First-principles data

Crystal & Case & Method & Remark & Result \\
\hline
the reaction RuO(tmm)* → Ru(tmm)* + O* on Ru(10-15) & tmm: trimethylenemethane & r2SCAN+rVV10//rev-vdW-DF2 & the same calculation in rev-vdW-DF2 missed its lab check & activation barrier from the adsorbed reactant 0.86 eV \\
In-Ga-Zn oxide (amorphous, 4:1:1 metal atomic ratio) & 11 O atoms (those within 4 Å of the defect) at interstitial H (charge -1; as H on metal; nearest metals In at 1.8 Å, In at 2.0 Å, In at 2.4 Å, In at 3.2 Å and In at 3.6 Å) & DFT-r2SCAN & not checked against measurements; a learned potential made the glass; the structure isn't a minimum in HSE06; usually not the lowest form at this charge; includes a lasting rearrangement of the glass; without the cell's charged background, about 0.2 eV higher per unit of positive charge & mean initial-state O 1s binding-energy shift (relative to the same atoms without the defect) -0.14 eV \\
an isolated pair of neutral O and Au atoms & lowest electronic state found, classical scattering by the repulsive part of the potential, by centre-of-mass energy & scalar-relativistic ωB97M-V & not checked against measurements & momentum-transfer cross section (at 100 eV) 3.00 Å²; momentum-transfer cross section (at 300 eV) 1.85 Å²; momentum-transfer cross section (at 1000 eV) 0.972 Å²; momentum-transfer cross section (at 3000 eV) 0.473 Å² \\
O atom loss from gas-phase WO$_{2}$F$_{2}$⁻ to give WOF$_{2}$⁻ & - & ωB97M-V//ωB97X-D3(BJ) & not checked against measurements & dissociation energy at 0 K 7.13 eV \\
low-cristobalite SiO$_{2}$ (101) facet terminated by single silanols at 4.9/nm² & C atom (in C8H18MoN2; bonded to 3 H and C; one of 6 alike) of the adsorbed product of the step O-Mo(NtBu)2(NMe2)* + H → O-Mo(NtBu)2* + HNMe2 (earlier: Mo(NtBu)2(NMe2)2 binds at O-H and loses NMe2 as HNMe2), surface coverage 0.61 nm⁻² & PBEsol ΔSCF on r2SCAN+rVV10 geometries & its lab check passed, but had no case like this; the product may have lower forms & core-level C 1s binding energy (from the vacuum level of the adsorbate-free surface, calibrated to one measured line) 290.05 eV \\
isolated neutral Be–Ru diatomic system & most stable electronic state found, E = 0 for the dissociated atoms & scalar-relativistic ωB97M-V & not checked against measurements & interaction energy (0.9 Å apart) 46.27 eV; interaction energy (1 Å apart) 27.78 eV; interaction energy (1.1 Å apart) 16.93 eV; interaction energy (1.2 Å apart) 10.00 eV; interaction energy (1.3 Å apart) 5.511 eV; interaction energy (1.4 Å apart) 2.397 eV \\
amorphous Al2O3 with 7.2 OH per nm² & reaction [C5H7O2]* + Mo(C6H6)2 → [C5H7O2]Mo(C6H6)* + C6H6 at a full inhibitor layer of acetylacetone (enol) (bound by Hacac + OH* → C5H7O2* + H2O; 3.6 per nm²), less one molecule per cell,, 1.11 nm² cell, gas at 10 Pa & transition-state theory on r2SCAN+rVV10 & not checked against measurements; a lower path may exist; a structure isn't fully relaxed; an unconfirmed saddle; one patch of a glass that a learned potential made; the slab has a lower form; with estimated vibrations & log10 of the reaction probability per collision (250 °C) -20.6 \\
gaseous Ga(vinyl)Cl2 & - & PBE0-D3(BJ) & - & dipole moment 3.02 D; HOMO energy -8.79 eV; calculated HOMO-LUMO gap 6.89 eV; zero-point energy 117.5 kJ/mol; standard entropy at 298 K 362 J/(mol K); harmonic wavenumber of the strongest infrared band 436 cm-1 \\